Within LAK ΔSCF on r2SCAN geometries, an In atom (neighbours O at 2.13, 2.14, 2.17, 2.22 and 2.24 Å; nearest metal Zn at 3.18 Å; 2.02 Å from the defect) at an O vacancy (charge +2; the missing O was bonded to 2 In and 1 Ga; nearest metals Ga at 2.0 Å, In at 2.0 Å, In at 2.9 Å, In at 3.4 Å and Ga at 3.5 Å) in a-InGaZnO (In:Ga:Zn = 1:2:1) (remark: not checked against measurements; a learned potential made the glass; includes a lasting rearrangement of the glass; without the cell's charged background, about 0.2 eV higher per unit of positive charge) is found to have a core-level In 3d binding-energy shift (relative to its element's mean in the defect-free film) of 0.79 eV.

Within scalar-relativistic r2SCAN, an isolated neutral O–O atom pair (lowest electronic state found, head-on collision, vs. center-of-mass energy) (remark: not checked against measurements) is found to have a distance of closest approach (at 3000 eV) of 0.1376 Å.